Simulation summary

* MgGe3Te4 in Cm, no. 8, temperature: 300: Boltzmann equation in r2SCAN+rVV10 Tr(κL)/3 at 300 K from DFT (r2SCAN) and the Boltzmann transport equation 1.96 W/m-K, lattice thermal conductivity along the least conductive direction at 300 K (BTE, r2SCAN) 1.55 W/m-K, κL anisotropy (max/min) at 300 K from the r²SCAN phonon BTE 1.58, average relative linewidth ⟨Γ/ω⟩ at 300 K from the r2SCAN phonon Boltzmann equation 2.88 %, fractional contribution of intermode tunnelling to κph at T = 300 K from the phonon Boltzmann equation in r2SCAN 9.39 %
* ScSbO4 in P21212, no. 18: r2SCAN meta-GGA high-frequency dielectric constant ε∞ (r2SCAN) 4.28
* LiCd3 in Pm-3m, no. 221, (111) surface plane: r2SCAN meta-GGA WF 4.04 eV
* La4NdRu4As2P2O6 in I4/mmm, no. 139: DFT (PBEsol) G 47 GPa, E-modulus 120 GPa
* TaNb8O in Immm: r2SCAN meta-GGA E_form -0.43 eV atom⁻¹
* TiNb2MoC4 in R-3m, no. 166: r2SCAN meta-GGA theoretical bandgap 0.00 eV
* ScAlCTe in Pna21, no. 33: r2SCAN meta-GGA E_form -0.54 eV atom⁻¹
* InSbSi2Se6 in P-31c: r2SCAN+rVV10 net spin moment 0.00 μB/atom